DFT results

We ran HSE06 hybrid DFT on S on N's site next to a vacancy of Al in wurtzite AlN (P63mc) (charge +1, spin 3/2, about Cs symmetry, nucleus: Al with 4 N at 1.88 to 1.89 Å, 1.88 Å from the atom with the most spin, mean of 2 alike, the higher in isotropic coupling's size of 2 such) (remark: the ground state is unsure; the isotropic part lacks core polarization) and found that its smallest-magnitude principal component of A(²⁷Al) is -9.10 MHz, its aluminum-27 A-tensor principal value ranked second by magnitude is -9.98 MHz and its ²⁷Al principal hyperfine constant A_ii (largest in magnitude) is -10.2 MHz.